Simulation summary

Formula, Symmetry, Case, Theory, Remark, Result
indium cobalt nickel antimonide (In2CoNiSb2), R3m, (10-10) in-plane biaxial strain of -0.5%, DFT-r2SCAN, -, calculated Eg 0.00 eV
strontium hafnium fluoride (SrHfF6), R-3m, -, DFT-r2SCAN, without LO-TO splitting, maximum zone-center phonon frequency (no LO-TO splitting) 622 1/cm
barium cadmium aluminum silicide (BaCdAl2Si), Imm2, -, DFT-PBEsol, without LO-TO splitting, maximum zone-center phonon frequency (no LO-TO splitting) 360 1/cm
In5AlAs2Sb4, P3m1, -, DFT-r2SCAN, without LO-TO splitting, maximum zone-center phonon frequency (no LO-TO splitting) 314 1/cm
tantalum titanium silicide (TaTiSi), I4/mmm, in the unit cell of ZrTiSi, DFT-r2SCAN, -, "mean NN distance 2.711 Å; ⟨dNN⟩ (Ta site, 5-fold coordination) 2.752 Å"
barium lanthanum iron oxide (BaLaFeO4), I4mm, -, DFT-PBEsol, -, electronic density of states near the Fermi level (within about 0.2 eV) 0.297 states/eV per atom; spin polarisation in the vicinity of the Fermi level -70.90 %; largest local spin magnetic moment μ_spin 2.742 μB
As3PSe6, Pm, -, HSE06+D3(BJ), -, calculated Eg^dir 0.433 eV; direction-averaged hole mass mh (harmonic mean) 0.191 m_0
SrSnP2O8, P-3, -, DFT-HSE06, -, minimum optical phonon frequency ω_min at the Γ point (imaginary modes negative) 41.49 1/cm
chalcopyrite magnesium silicon diphosphide, I-42d, in the unit cell of CdSiP2, DFT-PBEsol, without LO-TO splitting, maximum zone-center phonon frequency (no LO-TO splitting) 468 1/cm
CoSn2, I4/mcm, +1.2% uniaxial strain along [100], r2SCAN+SOC, -, "electronic density of states near the Fermi level (within about 0.2 eV) 0.446 states/eV per atom; strain energy 1.549 meV atom⁻¹; σ (uniaxial, tension positive) 2.342 GPa"
CaPdSb2O6, R3, -, DFT-PBEsol, without LO-TO splitting, maximum zone-center phonon frequency (no LO-TO splitting) 673 1/cm
HfRhPdCu intermetallic, Pmmm, -, rev-vdW-DF2, doubtful: it includes the strain energy of another functional's geometry, enthalpy of formation -0.69 eV/atom
In4SeS5, Cm, -, HSE06+D3(BJ), -, calculated Eg 1.65 eV
SrCa2SiCl2, Immm, -, DFT-r2SCAN, -, length of lattice vector a 4.299 Å; b-axis lattice constant 6.051 Å; unit-cell parameter c 12.96 Å; mass per unit volume 2.628 g/cc; mean NN distance 2.959 Å; mean separation ⟨d⟩ between calcium and its 6 closest neighbors 3.009 Å
K4SiCN4, C2/m, -, DFT-PBEsol, -, minimum optical phonon frequency ω_min at the Γ point (imaginary modes negative) 70.76 1/cm
calcium lead bismuth antimonide (Ca3Pb6BiSb2), C2/m, in the unit cell of Ca3In6BiSb2, DFT-r2SCAN, -, minimum optical phonon frequency ω_min at the Γ point (imaginary modes negative) 25.00 1/cm